DFT results

r2SCAN+rVV10 run on amorphous Ga0.12Ge0.11As0.28Se0.49 (remark: a learned potential made the glass) finished: cv (harmonic, 500 K) = 0.321 J/g·K, cv (harmonic, 600 K) = 0.323 J/g·K
r2SCAN+rVV10 run on amorphous Sn0.77Zn0.23O1.77 (remark: a learned potential made the glass) finished: cv (harmonic, 500 K) = 0.459 J/g·K, cv (harmonic, 600 K) = 0.474 J/g·K
r2SCAN+rVV10 run on amorphous Zn0.72Ge0.28O1.28 (remark: a learned potential made the glass) finished: cv (harmonic, 500 K) = 0.580 J/g·K, cv (harmonic, 600 K) = 0.598 J/g·K
r2SCAN+rVV10 run on amorphous B–N–H (49 at.% B, 21 at.% N and 30 at.% H, ρ = 2.651 g/cm³) (remark: a learned potential made the glass; the glass is under strong stress) finished: cv (harmonic, 500 K) = 1.64 J/g·K, cv (harmonic, 600 K) = 1.87 J/g·K
r2SCAN+rVV10 run on amorphous Si0.9Mg0.1O1.9 (remark: a learned potential made the glass) finished: cv (harmonic, 500 K) = 0.979 J/g·K, cv (harmonic, 600 K) = 1.04 J/g·K
r2SCAN+rVV10 run on amorphous Ge43Se40Te17 (remark: a learned potential made the glass) finished: cv (harmonic, 100 K) = 0.212 J/g·K, cv (harmonic, 150 K) = 0.249 J/g·K, cv (harmonic, 200 K) = 0.267 J/g·K, cv (harmonic, 250 K) = 0.276 J/g·K, cv (harmonic, 300 K) = 0.282 J/g·K, cv (harmonic, 400 K) = 0.287 J/g·K
r2SCAN+rVV10 run on amorphous Ge0.26Te0.18Se0.56 (remark: a learned potential made the glass) finished: cv (harmonic, 100 K) = 0.203 J/g·K, cv (harmonic, 150 K) = 0.240 J/g·K, cv (harmonic, 200 K) = 0.259 J/g·K, cv (harmonic, 250 K) = 0.269 J/g·K, cv (harmonic, 300 K) = 0.275 J/g·K, cv (harmonic, 400 K) = 0.281 J/g·K
r2SCAN+rVV10 run on amorphous As0.49Sb0.16Se0.13S0.22 (remark: a learned potential made the glass) finished: cv (harmonic, 500 K) = 0.332 J/g·K, cv (harmonic, 600 K) = 0.334 J/g·K
r2SCAN+rVV10 run on amorphous Ta0.5Ti0.29Al0.21O2.145 (remark: a learned potential made the glass) finished: cv (harmonic, 100 K) = 0.153 J/g·K, cv (harmonic, 150 K) = 0.235 J/g·K, cv (harmonic, 200 K) = 0.300 J/g·K, cv (harmonic, 250 K) = 0.351 J/g·K, cv (harmonic, 300 K) = 0.389 J/g·K, cv (harmonic, 400 K) = 0.441 J/g·K
r2SCAN+rVV10 run on amorphous Sn0.15Si0.46Te0.39 (remark: a learned potential made the glass) finished: cv (harmonic, 100 K) = 0.187 J/g·K, cv (harmonic, 150 K) = 0.228 J/g·K, cv (harmonic, 200 K) = 0.253 J/g·K, cv (harmonic, 250 K) = 0.270 J/g·K, cv (harmonic, 300 K) = 0.280 J/g·K, cv (harmonic, 400 K) = 0.292 J/g·K
r2SCAN+rVV10 run on amorphous Ta52Ba19Ti17W12 oxide (remark: a learned potential made the glass) finished: cv (harmonic, 500 K) = 0.378 J/g·K, cv (harmonic, 600 K) = 0.392 J/g·K
r2SCAN+rVV10 run on amorphous Si0.44Ca0.4Al0.16O1.52 (remark: a learned potential made the glass) finished: cv (harmonic, 100 K) = 0.291 J/g·K, cv (harmonic, 150 K) = 0.446 J/g·K, cv (harmonic, 200 K) = 0.567 J/g·K, cv (harmonic, 250 K) = 0.662 J/g·K, cv (harmonic, 300 K) = 0.739 J/g·K, cv (harmonic, 400 K) = 0.849 J/g·K
r2SCAN run on amorphous Ti0.45Ta0.23B0.32 (remark: a learned potential made the glass) finished: cv (harmonic, 500 K) = 0.347 J/g·K, cv (harmonic, 600 K) = 0.355 J/g·K
r2SCAN+rVV10 run on amorphous La37Hf34Al29 oxide (remark: a learned potential made the glass) finished: cv (harmonic, 100 K) = 0.151 J/g·K, cv (harmonic, 150 K) = 0.221 J/g·K, cv (harmonic, 200 K) = 0.275 J/g·K, cv (harmonic, 250 K) = 0.316 J/g·K, cv (harmonic, 300 K) = 0.345 J/g·K, cv (harmonic, 400 K) = 0.383 J/g·K
r2SCAN+rVV10 run on amorphous Sn0.73In0.27O1.87 (remark: a learned potential made the glass) finished: cv (harmonic, 500 K) = 0.434 J/g·K, cv (harmonic, 600 K) = 0.448 J/g·K
r2SCAN+rVV10 run on amorphous Si87Zr13 oxide (remark: a learned potential made the glass; the cells have voids) finished: cv (harmonic, 100 K) = 0.249 J/g·K, cv (harmonic, 150 K) = 0.384 J/g·K, cv (harmonic, 200 K) = 0.497 J/g·K, cv (harmonic, 250 K) = 0.590 J/g·K, cv (harmonic, 300 K) = 0.669 J/g·K, cv (harmonic, 400 K) = 0.788 J/g·K
r2SCAN+rVV10 run on amorphous Si–C–N–H (22 at.% Si, 46 at.% C, 14 at.% N and 18 at.% H, ρ = 2.382 g/cm³) (remark: a learned potential made the glass) finished: cv (harmonic, 500 K) = 1.19 J/g·K, cv (harmonic, 600 K) = 1.31 J/g·K
r2SCAN+rVV10 run on amorphous C52Si34H14 at 2.204 g/cm³ (remark: a learned potential made the glass) finished: cv (harmonic, 500 K) = 1.14 J/g·K, cv (harmonic, 600 K) = 1.23 J/g·K
r2SCAN+rVV10 run on amorphous Ta0.7Hf0.22Nb0.08O2.39 (remark: a learned potential made the glass) finished: cv (harmonic, 500 K) = 0.352 J/g·K, cv (harmonic, 600 K) = 0.364 J/g·K
r2SCAN+rVV10 run on amorphous Si0.64La0.22Mg0.08K0.06O1.72 (remark: a learned potential made the glass) finished: cv (harmonic, 100 K) = 0.230 J/g·K, cv (harmonic, 150 K) = 0.340 J/g·K, cv (harmonic, 200 K) = 0.428 J/g·K, cv (harmonic, 250 K) = 0.499 J/g·K, cv (harmonic, 300 K) = 0.556 J/g·K, cv (harmonic, 400 K) = 0.640 J/g·K
r2SCAN+rVV10 run on amorphous Se0.6As0.4 (remark: a learned potential made the glass) finished: cv (harmonic, 100 K) = 0.226 J/g·K, cv (harmonic, 150 K) = 0.269 J/g·K, cv (harmonic, 200 K) = 0.289 J/g·K, cv (harmonic, 250 K) = 0.300 J/g·K, cv (harmonic, 300 K) = 0.307 J/g·K, cv (harmonic, 400 K) = 0.313 J/g·K
r2SCAN+rVV10 run on amorphous Ge0.26As0.17Sb0.13Se0.44 (remark: a learned potential made the glass) finished: cv (harmonic, 100 K) = 0.212 J/g·K, cv (harmonic, 150 K) = 0.253 J/g·K, cv (harmonic, 200 K) = 0.272 J/g·K, cv (harmonic, 250 K) = 0.283 J/g·K, cv (harmonic, 300 K) = 0.289 J/g·K, cv (harmonic, 400 K) = 0.295 J/g·K
r2SCAN+rVV10 run on amorphous Ta0.67Ge0.33O2.335 (remark: a learned potential made the glass) finished: cv (harmonic, 100 K) = 0.143 J/g·K, cv (harmonic, 150 K) = 0.209 J/g·K, cv (harmonic, 200 K) = 0.261 J/g·K, cv (harmonic, 250 K) = 0.300 J/g·K, cv (harmonic, 300 K) = 0.330 J/g·K, cv (harmonic, 400 K) = 0.371 J/g·K
r2SCAN run on amorphous Fe74Si16Ta10 (remark: a learned potential made the glass) finished: cv (harmonic, 100 K) = 0.204 J/g·K, cv (harmonic, 150 K) = 0.278 J/g·K, cv (harmonic, 200 K) = 0.318 J/g·K, cv (harmonic, 250 K) = 0.341 J/g·K, cv (harmonic, 300 K) = 0.354 J/g·K, cv (harmonic, 400 K) = 0.369 J/g·K
r2SCAN+rVV10 run on amorphous P0.05Te0.25Se0.7 (remark: a learned potential made the glass) finished: cv (harmonic, 100 K) = 0.210 J/g·K, cv (harmonic, 150 K) = 0.241 J/g·K, cv (harmonic, 200 K) = 0.256 J/g·K, cv (harmonic, 250 K) = 0.264 J/g·K, cv (harmonic, 300 K) = 0.269 J/g·K, cv (harmonic, 400 K) = 0.274 J/g·K
r2SCAN run on amorphous Co49Ni27Hf16Ta8 (remark: a learned potential made the glass) finished: cv (harmonic, 500 K) = 0.277 J/g·K, cv (harmonic, 600 K) = 0.279 J/g·K
r2SCAN+rVV10 run on amorphous Si0.13Sb0.51Te0.36 (remark: a learned potential made the glass) finished: cv (harmonic, 100 K) = 0.171 J/g·K, cv (harmonic, 150 K) = 0.193 J/g·K, cv (harmonic, 200 K) = 0.204 J/g·K, cv (harmonic, 250 K) = 0.210 J/g·K, cv (harmonic, 300 K) = 0.214 J/g·K, cv (harmonic, 400 K) = 0.218 J/g·K
r2SCAN run on amorphous Fe0.75Ta0.07B0.18 (remark: a learned potential made the glass) finished: cv (harmonic, 100 K) = 0.203 J/g·K, cv (harmonic, 150 K) = 0.284 J/g·K, cv (harmonic, 200 K) = 0.332 J/g·K, cv (harmonic, 250 K) = 0.362 J/g·K, cv (harmonic, 300 K) = 0.381 J/g·K, cv (harmonic, 400 K) = 0.403 J/g·K
r2SCAN+rVV10 run on amorphous Pb0.42Ge0.25Bi0.21Nb0.12O1.535 (remark: a learned potential made the glass) finished: cv (harmonic, 100 K) = 0.151 J/g·K, cv (harmonic, 150 K) = 0.198 J/g·K, cv (harmonic, 200 K) = 0.232 J/g·K, cv (harmonic, 250 K) = 0.256 J/g·K, cv (harmonic, 300 K) = 0.275 J/g·K, cv (harmonic, 400 K) = 0.298 J/g·K
r2SCAN+rVV10 run on amorphous Ga0.63Zn0.32Sn0.05O1.365 (remark: a learned potential made the glass) finished: cv (harmonic, 500 K) = 0.569 J/g·K, cv (harmonic, 600 K) = 0.588 J/g·K
r2SCAN+rVV10 run on amorphous Zr0.77Al0.12Ti0.11O1.94 (remark: a learned potential made the glass) finished: cv (harmonic, 100 K) = 0.183 J/g·K, cv (harmonic, 150 K) = 0.295 J/g·K, cv (harmonic, 200 K) = 0.383 J/g·K, cv (harmonic, 250 K) = 0.448 J/g·K, cv (harmonic, 300 K) = 0.496 J/g·K, cv (harmonic, 400 K) = 0.558 J/g·K
r2SCAN+rVV10 run on amorphous Hf92Nb8 oxide (remark: a learned potential made the glass) finished: cv (harmonic, 100 K) = 0.118 J/g·K, cv (harmonic, 150 K) = 0.175 J/g·K, cv (harmonic, 200 K) = 0.221 J/g·K, cv (harmonic, 250 K) = 0.255 J/g·K, cv (harmonic, 300 K) = 0.280 J/g·K, cv (harmonic, 400 K) = 0.313 J/g·K